Computed values

Sc-Hf-Cd compound Sc3HfCd4 (P4/mmm, No. 123), in the unit cell of Sc3HfZn4 by r²SCAN → mean distance to the nearest neighbour 2.863 Å, mean distance from the Cd site to its 8 nearest neighbours 2.872 Å
Zr2HfPdSi4 (zirconium hafnium palladium silicide) (Pm, No. 6), uniaxial ε_[100] = +3.6%, ε⊥ = 0 by r²SCAN → mean distance to the nearest neighbour 2.555 Å, shortest distance from Zr to its first shell of neighbours 2.736 Å, longest distance from Zr to its first shell of neighbours 3.063 Å
chalcopyrite zinc tin phosphide, +2% equibiaxial strain in (001), other strain components zero by HSE06 → mean distance to the nearest neighbour 2.462 Å, shortest distance from Sn to its first shell of neighbours 2.538 Å, longest distance from Sn to its first shell of neighbours 2.538 Å
Sc2HfZr2Co2 (P1), +2% uniaxial strain along [100], other dimensions held by r²SCAN → mean distance to the nearest neighbour 2.587 Å, shortest distance from Zr to its first shell of neighbours 2.520 Å, longest distance from Zr to its first shell of neighbours 2.796 Å